Calculated properties

Compound & Symmetry & Theory & Volume per atom [Å^3/atom] \\
\hline
TiNiSi4 & C2/m & r2SCAN meta-GGA & 14.6 \\